Computed values

When chalcopyrite CdGeP2 (I-42d) (+1% biaxial strain in the (001) plane) is calculated with DFT-r2SCAN (remark: without LO-TO splitting), the ω_max(Γ) is 379 cm^-1.
When Cd2RuTa3 (P4/mmm) is calculated with r2SCAN+D3(BJ), the volume per atom is 18 Å3/atom.
When IrTi5 (Cmmm) is calculated with DFT-r2SCAN, the density of states N(E) averaged over approximately EF ± 0.2 eV is 1.229 states/eV per atom.
When InSb3STeSe4 (Cm) is calculated with PET-OMAD-S+D3(BJ) (machine-learned potential), the ΔEf is -0.3 eV atom⁻¹.
We ran DFT-r2SCAN on ZnW2O4 (Fd-3m) and found that its density of states N(E) averaged over approximately EF ± 0.4 eV is 0.383 states/eV per atom.
We ran AM05 on Sc3RuGa2Al3 (P-62m) and found that its calculated E_gap is 0.0 eV.
We ran DFT-PBEsol on AuPd2Hf (I4/mmm) (remark: without LO-TO splitting) and found that its ω_max(Γ) is 182 cm^-1.
We ran DFT-PBEsol on CuLaGe3 (I4mm) (remark: without LO-TO splitting) and found that its ω_max(Γ) is 234 cm^-1.
We ran MGGAC on AuRb2H5 (I4mm) and found that its electron effective mass is 0.94 m₀.
When Cd4ZnS2Te3 (R3m) is calculated with DFT-r2SCAN, the unit-cell edge length a is 4.377 Å, the cell length c is 53.80 Å, the volumetric mass density is 5.369 g/cm³ and the mean nearest-neighbor separation is 2.598 Å.
We ran PBEsol+SOC on SnZrFeLiO6 (R3) (remark: not the ground state; doubtful) and found that its electron effective mass is 2.94 m₀.
When ZnBe3Se4 (P-43m) is calculated with DFT-HSE06 (remark: without LO-TO splitting), the ω_max(Γ) is 559 cm^-1.
When InNaTe2 (P-3m1) is calculated with DFT-HSE06, the calculated E_gap is 1.0 eV.
When Nb3ZrC2P2 (P3m1) is calculated with PET-MAD-S 1.6 (machine-learned potential), the elastic stiffness coefficient c44 is 161.9 GPa, the Poisson's ratio (Voigt–Reuss–Hill average) is 0.238, the longitudinal wave velocity of the polycrystalline aggregate is 7.263 km/s, the isotropic aggregate VS is 4.258 km/s and the Debye temperature derived from elastic moduli is 581.3 K.
When ZnGe4O9 (C2) is calculated with r2SCAN+rVV10, the volume per atom is 11 Å3/atom.
We ran DFT-r2SCAN on CoIrTa (P6_3/mmc) and found that its volume per atom is 14 Å3/atom.